Formula & Space group & System & observed & Theory & Computed band gap [eV] \\
\hline
tetragonal Cd3BeS4 & I-42m & start: r²SCAN & - & GW (G0W0@r²SCAN) & 3.05 \\
tetragonal SnSe2 & I-42d & - & SnSe2 (CdI2 type, P-3m1): band gap 1.03 eV (single crystal, 77 K, indirect, forbidden transitions, phonon energy ignored, optical absorption edge) & HSE06+D3 & 1.96 \\
monoclinic La3SbO3 & C2/m & - & - & HSE06 & 1.27 \\
hexagonal CrN2 & P63/mmc & - & - & HSE06 & 0.72 \\